Sc2HfNiCu2Al3 (space group Amm2, #38), (010) facet, 6.0 Å thick film; HSE06; density of states within about 0.2 eV of the Fermi energy 0.725 states/eV per atom
Ca2Pd2Ge (space group C2/c, #15), (100) facet, 9.4 Å thick film; PBEsol; surface formation energy 0.98 J m⁻²
Hf2TiGe2 (space group P4/mbm, #127), neutral Hf vacancy (VHf), 30-atom cell, μi = μi(pure element); AM05 (remark: doubtful: it includes the strain energy of another functional's geometry); E_f 3.50 eV
CsAgTeCl6 (space group P312, #149), (11-20) facet, 3.5 Å thick film; PBEsol; electron affinity 5.70 eV